Q: What does DFT-PBEsol give for the Au_{In} (q = 0) defect in Au2InAl3 [P-4m2] (24-atom cell, μi = μi(pure element))?
A: The defect formation enthalpy ΔHf is 0.26 eV.

Task: estimate the DFT-PBEsol result for a neutral Al-on-Ni antisite in NiGa2Al [P21/m] (24-atom cell, from the pure elements).
Answer: defect formation enthalpy ΔHf 2.35 eV

Task: estimate the rVV10 result for the V_{U} (q = 0) defect in UAuSb2 [P4/nmm] (32-atom cell, μi = μi(pure element)) (remark: doubtful: it includes the strain energy of another functional's geometry).
Answer: defect formation enthalpy ΔHf 1.51 eV

Task: estimate the DFT-PBEsol result for the In_{Zn} (q = 0) defect in AgZn4In [F-43m] (24-atom cell, μi = μi(pure element)) (remark: doubtful).
Answer: defect formation enthalpy ΔHf 0.81 eV

Q: What does HSE06+D3(BJ) give for the V_{Se} (q = 0) defect (next to 3 Bi) in In2Bi2Se5 [P-3m1] (36-atom cell, μi = μi(pure element)) (remark: doubtful: it includes the strain energy of another functional's geometry)?
A: The defect formation enthalpy ΔHf is 1.81 eV.

Task: estimate the vdW-DF-cx result for the V_{Te} (q = 0) defect (next to 1 Hf and 2 Ta) in HfTaSe2Te2 [P-1] (24-atom cell, μi = μi(pure element)) (remark: doubtful: it includes the strain energy of another functional's geometry).
Answer: defect formation enthalpy ΔHf 2.58 eV

Task: estimate the DFT-PBEsol result for the Mg_{Zn} (q = 0) defect in Mg6ZnGa [C2/m] (32-atom cell, μi = μi(pure element)).
Answer: defect formation enthalpy ΔHf 0.03 eV

Q: What does rVV10 give for the V_{Cl} (q = 0) defect (2-fold site) in FeCl4 [Cmmm] (supercell of 40 atoms, under iron-rich conditions)?
A: The defect formation enthalpy ΔHf is 0.03 eV.

Q: What does AM05 give for the Bi_{i} (q = 0) defect in Zr8Bi [I4/mmm] (supercell of 27 atoms, under zirconium-rich conditions) (remark: doubtful: it includes the strain energy of another functional's geometry)?
A: The defect formation enthalpy ΔHf is 3.91 eV.

Task: estimate the DFT-r2SCAN result for the Ga_{Zn} (q = 0) defect in ZnGaNO [Pmc2_1] (32-atom cell, μi = μi(pure element)).
Answer: defect formation enthalpy ΔHf 0.65 eV

Task: estimate the r2SCAN+D4 result for the V_{Ga} (q = 0) defect (site 2 of 3) in Ga5Al3AsSb7 [Pmm2] (32-atom cell, μi = μi(pure element)) (remark: doubtful).
Answer: defect formation enthalpy ΔHf 2.29 eV

Task: estimate the SevenNet-l3i5 (machine-learned potential) result for the Ge_{Se} (q = 0) defect in La5GeSe4 [I4/m] (30-atom cell, μi = μi(pure element)).
Answer: defect formation enthalpy ΔHf 2.05 eV